Calculated properties

formula & case & method & remark & calculated lowest maj.-spin in-gap IB mean energy, E − E_VBM [eV] & calculated E_min(IB, majority spin) − E_VBM for the lowest in-gap impurity band [eV] & calculated E_IB,top − E_VBM for the lowest majority-spin in-gap impurity band [eV] & filling of the lowest majority-spin dopant-induced band inside the gap [%] & share on V of the lowest majority-spin impurity band in the gap [%] & share on V's neighbours of the lowest majority-spin impurity band in the gap [%] \\
\hline
substitutionally V-doped HfS₂ (P-3m1, 4.17% of Hf sites, 6.2×10²⁰ cm⁻³) & bulk layered crystal, periodic array of neutral dopants, at the undoped r2SCAN+rVV10 lattice, no spin-orbit coupling & TASK on r²SCAN+rVV10 geometries & not checked against measurements & 0.23 & 0.17 & 0.29 & 50 & 72 & 14 \\